Simulation summary

Formula	Case	Method	Remark	Result
ferroelectric Pca2_1 Hf0.5Zr0.5O2(111) film sandwiched between Ru(0001) electrodes under short-circuit conditions	6 cation planes thick, ordered alloy, hcp Ru strained to fit the film, abrupt single-domain model, polarization counted from cubic fluorite, with Ta in place of all the outermost cations and 1/2 O added for each outermost cation at its top interface, at the top electrode	r2SCAN+rVV10	this method missed its lab check; includes any change in the interface's bonding	Φ_n(P away from electrode) − Φ_n(P toward electrode) -0.07 eV; Φ_n(P away from electrode) − Φ_n(P toward electrode), scaled to a thick film -0.06 eV; screening length λ_eff -0.009 Å
ferroelectric Pca2_1 Hf0.5Zr0.5O2(001) film sandwiched between Mo(110) electrodes under short-circuit conditions	8 cation planes thick, ordered alloy, bcc Mo strained to fit the film, abrupt single-domain model, polarization counted from cubic fluorite, with W in place of all the outermost cations and 1 O added for each outermost cation at its top interface, at the top electrode	LDA on r2SCAN+rVV10 geometries	the same calculation in r2SCAN+rVV10 missed its lab check; includes any change in the interface's bonding	Φ_n(P away from electrode) − Φ_n(P toward electrode) 0.77 eV